Computed values

* triclinic CoNi2Sb8 in P-1, #2: DFT (r2SCAN) average volume per atom 22.3 A^3/atom
* rhombohedral Mo3Ru3Ga2 in R3m, #160: hybrid DFT (HSE06) average volume per atom 14.2 A^3/atom